First-principles data

| Formula | Space group | Case | Functional | Result |
|---|---|---|---|---|
| Pd₂AgCu₃ | I4/mmm | - | PBEsol | C33 187.4 GPa; C44 106.3 GPa; polycrystalline Poisson's ratio ν (Hill average) 0.377; longitudinal wave velocity of the polycrystalline aggregate 4.639 km s⁻¹; transverse sound velocity v_t of the polycrystalline aggregate 2.060 km s⁻¹; θ_D from the mean sound velocity 292.2 K |
| ScCr₄C₄ | I4/m | +0.5% uniaxial deformation along [110] | r2SCAN | lattice parameter c 3.066 Å; D_calc 5.406 g/cm^3; nearest-neighbor distance averaged over all atoms 1.959 Å; d_min(C–first shell) 1.888 Å; longest center-to-vertex distance in the C coordination polyhedron 1.951 Å; average strain perpendicular to the loading direction -0.194 % |